Calculated properties

cyclo-CCCH$_2$CH$_2$CCCH$_2$CH$_2$ adsorption structure on Ir(100)
functional: rev-vdW-DF2
remark: this method missed its lab check
E$_{form}$ using CH$_4$ gas and H$_2$ gas as references: 5.87 eV

interstitial H atom in the vicinity of the a-La$_2$O$_3$/a-SiO$_2$ interface, z = 2.4 Å into a-SiO$_2$ (z = 0 at interface 1), nearest bonded atoms 1 O at q = +1 and 1 Si at q = -1, ε$_F$ = ε$_{VBM}$ of a-La$_2$O$_3$, μ set by molecular H$_2$
functional: HSE06
remark: one site in one model; not checked against measurements
formation energy (q = +1): -1.42 eV
formation energy (q = 0): 2.32 eV

(N$_2$)_i in amorphous In–Ga–Zn–O (In:Ga:Zn = 3:2:1), relative to N$_2$ gas with E$_F$ at the conduction band minimum, for a void-adjacent site whose q = 0 configuration is molecular N$_2$ with neither N metal-bound
functional: r2SCAN
remark: a learned potential made the glass; not checked against measurements; without dispersion; one site in one model; includes a lasting rearrangement of the glass
defect formation energy, q = 0: 1.23 eV

HCO(ads) on Rh(211) precovered with cyclopentadienyl (Cp) groups at 1.7 per nm², periodic surface cell of 1.78 square nanometres
functional: RPBE//rev-vdW-DF2
remark: the same calculation in rev-vdW-DF2 missed its lab check on clean surfaces; the search may have missed a lower arrangement of the layer
formation energy relative to CH$_4$(g), H$_2$O(g) and H$_2$(g): 1.54 eV

F interstitial in amorphous Ga$_2$O$_3$, site where it relaxes to a fluoride ion in charge state -1, F coordinated to two Ga atoms at 1.86 and 1.99 Å, E$_F$ at the CBM, relative to ½F$_2$
functional: HSE06
remark: a learned potential made the glass; not checked against measurements; one site in one model
defect formation energy, q = -1: -4.04 eV

interstitial O near the interface of SiO2 on 4H-SiC(11-20), 3.5 Å into the amorphous SiO2 from interface 1, bonded to 1 O + 1 Si at charge +1, bonded to 2 Si at charge -2, Fermi level at the VBM of 4H-SiC, against O2 molecules
functional: HSE06
remark: one site in one model; not converged with the cell's size; not checked against measurements
formation energy (q = +1): 2.61 eV
formation energy (q = 0): 1.56 eV

atomic H adsorbed on Si-terminated MnP-type RhSi(011) (axes b < a < c) precovered with 12.6 H per nm², periodic surface cell of 1.58 square nanometres
functional: rev-vdW-DF2
remark: this method missed its lab check on clean surfaces
ΔE$_{form}$, H$_2$(g) reference: 0.09 eV
E$_{ads}$ − E$_{ads}$(clean surface), positive if weaker: 0.38 eV

SiH3SiH2SiH2 adsorbed on Si-terminated CoSi2(111) precovered with 2.7 Me-amd per nm², 1.49 nm² cell, Me-amd: N,N'-dimethylacetamidinate
functional: optB88-vdW//rev-vdW-DF2
remark: the same calculation in rev-vdW-DF2 missed its lab check on clean surfaces; the layer has a lower arrangement that the search missed
E$_{form}$ using SiH$_4$ gas and H$_2$ gas as references: -1.00 eV

CH$_2$C(CH$_2$)NC adsorbed at 7.6 Si nm⁻² precoverage on the Ni-terminated δ-Ni$_2$Si(100) surface (axes b<a<c), periodic surface cell of 1.05 square nanometres
functional: r2SCAN+rVV10//rev-vdW-DF2
remark: the same calculation in rev-vdW-DF2 missed its lab check on clean surfaces
formation energy relative to CH$_4$(g), NH$_3$(g) and H$_2$(g): 5.84 eV
E$_{ads}$ − E$_{ads}$(clean surface), positive if weaker: 0.47 eV

HCO adsorbed on Ru(10-15) precovered with 8.9 O per nm², 1.35 nm² cell
functional: optB88-vdW//rev-vdW-DF2
remark: the same calculation in rev-vdW-DF2 missed its lab check on clean surfaces; the layer rearranges into a higher form than its reference, and a lower one may exist; the search may have missed a lower arrangement of the layer
formation energy relative to CH$_4$(g), H$_2$O(g) and H$_2$(g): 1.45 eV
E$_{ads}$ − E$_{ads}$(clean surface), positive if weaker: 0.74 eV

O vacancy near the interface of SiO$_2$ on polar Al$_{0.25}$Ga$_{0.75}$N surfaces, 1.4 Å into the amorphous SiO2 from interface 1, the metal face, (0001), of Al0.25Ga0.75N against SiO2, at a site bonded to 1 Ga + 2 Si, Fermi level at the VBM of Al0.25Ga0.75N, against O2 molecules
functional: r2SCAN
remark: one site in one model; includes a wider rearrangement of the stack; not converged with the cell's size; not checked against measurements
formation energy (q = +2): 0.75 eV
formation energy (q = 0): 5.11 eV

BH$_2$(ads) on Cl-precovered Mo(321) with an Cl areal density of 7.2 × 10^14 cm⁻², periodic surface cell of 1.11 square nanometres
functional: RPBE//rev-vdW-DF2
remark: the same calculation in rev-vdW-DF2 missed its lab check on clean surfaces; the layer rearranges into a higher form than its reference, and a lower one may exist
E$_{form}$ using BH$_3$ gas and H$_2$ gas as references: -1.54 eV
E$_{ads}$ − E$_{ads}$(clean surface), positive if weaker: 0.77 eV

CH$_3$C(C)(CH$_2$)NH$_2$/Pt(111)
functional: optB88-vdW//rev-vdW-DF2
remark: the same calculation in rev-vdW-DF2 missed its lab check
formation energy relative to CH$_4$(g), NH$_3$(g) and H$_2$(g): 3.28 eV